compound	space group	system	method	average volume per atom [Å^3/atom]
monoclinic ordered V5In0.5Ga0.5	C2/m, #12	-	hybrid DFT (HSE06)	14
tetragonal Mg2 O3 Zn1	I4/mmm, #139	-	AM05	10
trigonal As1 B4 N2 P1	P3m1, #156	-	hybrid DFT (HSE06)	9
Cd4SSe3	R-3m	-	PET-OMat-S (machine-learned potential)	23
monoclinic ordered Zn0.5Hg0.5Se	Cm, #8	-	DFT (PBEsol)	25
orthorhombic Cd2 Se1 Te2 Zn1	Imm2, #44	-	PET-OMAD-S (machine-learned potential)	30
tetragonal ordered Mg0.5Cd0.25Hg0.25Se	I-4, #82	-	HISS+SOC	27
orthorhombic Ni2 Pd1 Pt1 V2	Pmm2, #25	-0.5% (100) biaxial strain	DFT (PBEsol)	13